{"compound": "Ta₂Mn₃Fe", "space_group": "P6₃/mmc", "method": "DFT-r2SCAN", "NN Mn–Mn separation [Å]": 2.40, "Mn–Fe nearest-neighbor distance [Å]": 2.44, "Ta–Mn nearest-neighbor distance [Å]": 2.84}
{"compound": "YZrCu₂", "space_group": "P4/mmm", "method": "DFT-r2SCAN", "largest local spin moment inside an integration sphere [Bohr magnetons]": 0.21}
{"compound": "La2RhTe", "space_group": "P21/m", "method": "r²SCAN+rVV10", "unscreened Drude ħω_p [eV]": 3.03, "lowest principal unscreened plasma frequency [eV]": 2.53, "lowest bulk plasmon energy [eV]": 10.05, "αs (opaque sample) [%]": 59, "daylight transmittance of a 10 nm film [%]": 37, "hyperbolic bandwidth [eV]": 0.07}
{"compound": "UPSe", "space_group": "P4/nmm", "method": "DFT-HSE06", "computed energy gap [eV]": 0.00}
{"compound": "In₃SnBi₄", "space_group": "C2/m", "method": "r²SCAN+rVV10", "real dielectric function ε1(633 nm)": -21, "imaginary relative permittivity (2nk) at 633 nm": 26}
{"compound": "KAg2", "space_group": "P63/mmc", "method": "DFT-r2SCAN", "G [GPa]": 17.3, "elastic modulus [GPa]": 45.1, "ν": 0.30, "crystallographic density Dx [g/cm³]": 5.86, "bulk modulus [GPa]": 38.2, "universal anisotropy index A^U": 0.07}
{"compound": "YNi₃AlB", "space_group": "P6/mmm", "method": "DFT-r2SCAN", "bulk modulus B0 [GPa]": 156}
{"compound": "TaP₂O₇", "space_group": "P2₁", "method": "DFT-r2SCAN", "elastic modulus c11 [GPa]": 161, "elastic modulus c12 [GPa]": 69.8, "elastic modulus c13 [GPa]": 54.4, "elastic modulus c22 [GPa]": 112, "elastic modulus c23 [GPa]": 72.9, "elastic modulus c33 [GPa]": 81.7}
{"compound": "RbDyMgTe₃", "space_group": "Cmcm", "method": "r²SCAN+rVV10", "m*h,a [m0]": 0.24, "c-axis hole effective mass [m0]": 1.5, "hole effective mass along the b axis [m0]": 2.0}
{"compound": "Mg₂SnSiN₄", "space_group": "I-42m", "method": "DFT-r2SCAN", "n(Sn 5s) per atom summed over filled states": 1.0, "band center ε_5s − E_VBM of occupied Sn states [eV]": -8.25, "n(Sn 5p) per atom summed over filled states": 1.3, "band center ε_5p − E_VBM of occupied Sn states [eV]": -3.68, "n(Si 3p) per atom summed over filled states": 1.1, "band center ε_3p − E_VBM of occupied Si states [eV]": -4.11}
{"compound": "TlCdPS4", "space_group": "P21/m", "method": "DFT-HSE06", "computed smallest valence-to-conduction band separation at the same k-point [eV]": 2.23, "computed SOC-corrected band gap [eV]": 2.14, "computed smallest direct gap including spin–orbit coupling (SOC) [eV]": 2.16}
{"compound": "VRhH", "space_group": "P4/mmm", "method": "DFT-r2SCAN", "E_form [eV/atom]": -0.33}
{"compound": "Pd₃S", "space_group": "I-4", "method": "DFT-r2SCAN", "hyperbolic bandwidth [eV]": 0.00, "interband ε2 averaged over 800–2500 nm": 47}
{"compound": "Mg₂Pd₃Zn₃", "space_group": "Pmmm", "method": "DFT-r2SCAN", "remark": "metallic, and in good metals electrons carry most of the heat", "K/G": 3.39, "P-wave velocity VP [km/s]": 4.44, "transverse sound velocity [km/s]": 2.04, "average sound velocity [km/s]": 2.30, "θD [K]": 278, "minimum lattice thermal conductivity [W m⁻¹ K⁻¹]": 0.78}
{"compound": "Sc₃Co₇Zn₂", "space_group": "R-3m", "method": "r²SCAN + SOC", "magnetocrystalline anisotropy K [MJ/m³]": 0.80, "magneto-crystalline anisotropy energy E_MCA [meV per magnetic atom]": 0.12, "magnetocrystalline anisotropy field μ₀H_A [T]": 3.1, "hardness parameter κ": 1.57, "theoretical limit of the magnetic energy product (BH)_max [kJ/m³]": 82, "magnetic polarization J (spin only) [T]": 0.64}
{"compound": "Na₂S₂O₅", "space_group": "P2₁/c", "method": "DFT-r2SCAN", "convex hull distance ΔE_hull [meV/atom]": 97, "crystal binding energy relative to isolated atoms [eV/atom]": 4.11, "crystallographic density Dx [g/cm³]": 2.36}